Calculated properties

compound  symmetry  case  functional  remark  result
TiMn5Sn2  Amm2  +3% biaxial (100) strain at constant perpendicular cell length  DFT-PBE  doubtful  density of states within about 0.2 eV of the Fermi level 0.896 states/eV per atom; spin polarisation near the Fermi level -10.50 %; largest spin moment on one atom 2.510 μB; energy relative to the unstrained cell 19.80 meV/atom; mean in-plane stress, positive in tension 6.550 GPa
Mo6InS8 Chevrel phase  -  (0001) in-plane biaxial strain of -0.75%  RPBE  doubtful  density of states within about 0.4 eV of the Fermi level 0.522 states/eV per atom
ZrCo6Ge3Si3  P-6m2  +1.6% strain applied along the [1-100] axis  DFT-r2SCAN  -  lattice constant a 5.004 Å; lattice constant c 7.527 Å; density 7.673 g/cm³; mean distance to the nearest neighbour 2.371 Å; shortest distance from Zr to its first shell of neighbours 2.567 Å; longest distance from Zr to its first shell of neighbours 3.115 Å
MgSnN2  P3m1  -3% biaxial strain in the (0001) plane  WC  without LO-TO splitting  highest zone-center phonon 673 cm-1